DFT results

Q: What does MACE-MPA-0 (machine-learned potential) give for Pt4LiCa2Ge3 in No. 115?
A: The bulk modulus K is 89 GPa.

Q: What does GGA-PBEsol give for NaS in No. 64?
A: The bulk modulus K is 20 GPa.

Task: estimate the GGA-PBEsol result for VTiO4 in No. 26 (with the lattice vectors of NbVO4).
Answer: bulk modulus K 69 GPa

Q: What does MACE-MPA-0 (machine-learned potential) give for NiV4 in No. 69 (under an applied pressure of 12 GPa)?
A: The bulk modulus K is 254 GPa.

Task: estimate the PET-MAD-S 1.6 (machine-learned potential) result for ordered Ba0.75Sr0.25Po in No. 221.
Answer: bulk modulus K 31 GPa

Q: What does r²SCAN give for LaNbO4 in I41/amd?
A: The bulk modulus K is 116 GPa.
In experiments on LaNbO4 (C2/c), the bulk modulus is 111 GPa.

Q: What does SevenNet-0 (machine-learned potential) give for Sn4Pd3 in No. 12?
A: The bulk modulus K is 88 GPa.

Task: estimate the GGA-PBEsol result for FeSi-type RuGe.
Answer: bulk modulus K 197 GPa